First-principles data

Within rev-vdW-DF2, ordered Mg2Hf0.75Zr0.25Pb in I4/mmm, no. 139 is found to have a density of states within about 0.4 eV of the Fermi level of 0.508 states/eV per atom.

Te replacing Se (site 2 of 6) in HfZrTaSe6 in P3m1, no. 156 (1-in-24 replacement) was studied in HSE12, where its density of states within about 0.4 eV of the Fermi level equals 0.207 states/eV per atom.

IrRh2Pt in P4/mmm, no. 123 was studied in DFT-r2SCAN, where its density of states within about 0.4 eV of the Fermi level equals 1.159 states/eV per atom.

Within BLYP, Hf3Zr3CoSb2 in P-62m is found to have a density of states within about 0.4 eV of the Fermi level of 0.858 states/eV per atom.

A neutral Ag vacancy (16-fold site) in SrAg5 in F-43m, no. 216 (periodic cell with 24 atoms) was studied in DFT-PBEsol, where its density of states within about 0.4 eV of the Fermi level equals 0.386 states/eV per atom.

Zr4C2AsSe in P-6m2, no. 187 was studied in BEEF-vdW, where its density of states within about 0.4 eV of the Fermi level equals 0.404 states/eV per atom.

L12 TiPd3 was studied in DFT-r2SCAN (remark: doubtful: the average over energy may be far from the value at the Fermi level itself, and can even change the other way), where its density of states within about 0.4 eV of the Fermi level equals 0.809 states/eV per atom.

As substituting for P in BaV2P2 in I4/mmm (1 in 10) was studied in MVS, where its density of states within about 0.4 eV of the Fermi level equals 0.656 states/eV per atom.

A neutral Sr-on-Ca antisite defect (next to 4 Ba and 8 Ca) in Ba4Sr4Ca5 in P-1, no. 2 (periodic cell with 26 atoms) was studied in HSE12s, where its density of states within about 0.4 eV of the Fermi level equals 1.221 states/eV per atom.

Ba3Ru2O7 in I4/mmm, no. 139 was studied in rVV10, where its density of states within about 0.4 eV of the Fermi level equals 0.400 states/eV per atom, its spin polarisation near the Fermi level equals -33.61 % and its largest spin moment on one atom equals 1.406 μB.

Ca2Pd9Bi in P4/mmm was studied in r2SCAN+SOC, where its density of states within about 0.4 eV of the Fermi level equals 0.611 states/eV per atom.

Within OFR2, a neutral La-on-Cu antisite defect in quadruple perovskite LaFe4Cu3O12 (periodic cell with 40 atoms) is found to have a density of states within about 0.4 eV of the Fermi level of 0.511 states/eV per atom, a spin polarisation near the Fermi level of -36.73 %, a net spin moment of the cell of 22.46 μB and a largest spin moment on one atom of 2.702 μB.

Within DFT (LDA), Ga substituting for Ti in TiCu2Al in Fm-3m (25% Ga) is found to have a density of states within about 0.4 eV of the Fermi level of 0.417 states/eV per atom.

Within HSEsol, Cd replacing Mg in MgLa2CBi in P4/mmm, no. 123 (1-in-6 replacement) is found to have a density of states within about 0.4 eV of the Fermi level of 0.346 states/eV per atom.

Within DFT-PBEsol, ordered Cs1.5KNa0.5As in C2/m, no. 12 is found to have a density of states within about 0.4 eV of the Fermi level of 0.672 states/eV per atom.

Y4N3 in Pm-3m, no. 221 was studied in DFT-r2SCAN, where its density of states within about 0.4 eV of the Fermi level equals 0.338 states/eV per atom.